RbNa2Au3BiAs in R3m by ωB97X → theoretical minimum direct band gap 4.466 eV
rhombohedral lithium scandium bismuth oxide LiSc2BiO6 in #146, biaxially strained by -1.5% in the (0001) plane by optB88-vdW → theoretical minimum direct band gap 2.635 eV
monoclinic Al2SSe2 in #9, -0.5% axial strain in the [001] direction by DFT-HSE06 → theoretical minimum direct band gap 3.728 eV, hole conductivity effective mass (directional harmonic mean) 1.396 mₑ, energy relative to the unstrained structure 0.151 meV atom⁻¹, stress along the uniaxial loading direction (positive for tension) -0.366 GPa
triclinic C4Cl4S3 in #2 by PBEsol+D3(BJ) → theoretical minimum direct band gap 1.390 eV
tetragonal copper gallium aluminum sulfide Cu2GaAlS4 in #82 by DFT-r2SCAN → theoretical minimum direct band gap 1.725 eV
rhombohedral LiCdSeH in #166 by r2SCAN+rVV10 → theoretical minimum direct band gap 2.436 eV
triclinic ZnSnGePAs in #1 by DFT-HSE06 → theoretical minimum direct band gap 0.648 eV
trigonal Ga4Al4Sb5As3 in #156 by DFT-HSE06 → theoretical minimum direct band gap 0.202 eV
trigonal In2Al6P5As3 in #156 by DFT-HSE06 → theoretical minimum direct band gap 1.765 eV
monoclinic CaAgAuGeS4 in #5 by MN12-SX → theoretical minimum direct band gap 1.254 eV
monoclinic CI3F3Si in #12, under 1.5 GPa pressure by DFT (LDA) → theoretical minimum direct band gap 2.650 eV
trigonal titanium oxide TiO2 in #152 by HSEsol → theoretical minimum direct band gap 5.137 eV [measured: TiO2 (anatase, I41/amd): smallest direct gap = 3.5 eV]
tetragonal lithium cadmium gallium telluride LiCd2GaTe4 in #121, in the LiCd2InTe4 lattice by DD-r2SCANH → theoretical minimum direct band gap 2.171 eV
double perovskite Ba2MgWO6 in Fm-3m by DFT-HSE06 → theoretical minimum direct band gap 4.424 eV
orthorhombic SnBrI in #62, biaxially strained by +1.5% in the (001) plane by DD-PBE0 → theoretical minimum direct band gap 3.216 eV
monoclinic K4CuAgSbBi in #8, +1% axial strain in the [001] direction by DFT-r2SCAN → theoretical minimum direct band gap 1.487 eV
rhombohedral ordered Hg0.6Cd0.4S in #160 by EV93 → theoretical minimum direct band gap 0.497 eV
cubic ordered Mg0.25Zn0.75Se in #215 by DFT-HSE06 → theoretical minimum direct band gap 2.577 eV, hole conductivity effective mass (directional harmonic mean) 0.339 mₑ, G_Hill 25.07 GPa, Young's modulus (Voigt–Reuss–Hill average) 65.80 GPa, elastic tensor component C11 79.36 GPa, elastic tensor component C12 47.92 GPa
orthorhombic ordered ZnS0.25Se0.75 in #25 by DFT-HSE06 → theoretical minimum direct band gap 2.466 eV, hole conductivity effective mass (directional harmonic mean) 0.353 mₑ, G_Hill 30.43 GPa, Young's modulus (Voigt–Reuss–Hill average) 78.97 GPa, polycrystalline Poisson's ratio ν (Hill average) 0.298, longitudinal acoustic velocity (polycrystalline average) 4.627 km s⁻¹
orthorhombic barium bismuth iodide Ba4BiI5 in #71, [010], [001] shear strain component = +1.12% by DFT-PBEsol → theoretical minimum direct band gap 1.145 eV
orthorhombic ordered Rb0.8K0.2I in #71 by TPSSh → theoretical minimum direct band gap 5.012 eV
monoclinic C7H13ClN2O5 in #14, [001], [010] shear strain component = +2.4% by rVV10 → theoretical minimum direct band gap 4.232 eV
monoclinic Ag2HfS2Se in #12, -1% axial strain in the [010] direction by DFT-HSE06 → theoretical minimum direct band gap 2.147 eV, energy relative to the unstrained structure 0.500 meV atom⁻¹, stress along the uniaxial loading direction (positive for tension) -0.673 GPa
orthorhombic Bi2SeO6 in #68 by HSE12s → theoretical minimum direct band gap 3.610 eV, median energy of optical transitions 7.935 eV
monoclinic TlAsP2S6 in #4 by DFT-HSE06 → theoretical minimum direct band gap 3.175 eV
cubic NaBaHfNbO6 in #216 by HSE06@PBE → theoretical minimum direct band gap 4.331 eV
trigonal ZrSi4C5 in #156 by HSE12 → theoretical minimum direct band gap 1.935 eV
Cu3Al2InSe6 in C2 by r2SCAN0 → theoretical minimum direct band gap 2.532 eV
triclinic C18H15BrF3NO in #1 by r2SCAN+rVV10 → theoretical minimum direct band gap 3.735 eV
orthorhombic HgPb2ZnSeTe3 in #25 by TASK → theoretical minimum direct band gap 0.991 eV
triclinic C20H16Br2 in #2, under 1.5 GPa pressure by r2SCANh → theoretical minimum direct band gap 4.157 eV
orthorhombic cadmium lanthanum yttrium oxide Cd2La3YO8 in #38 by DFT (LDA) → theoretical minimum direct band gap 0.402 eV